compound	functional	remark	static dielectric constant ε_0
a-Al2O3-SiO2 (37.9 mol% Al2O3, balance SiO2)	DFT-r2SCAN	a learned potential made the glass	6.276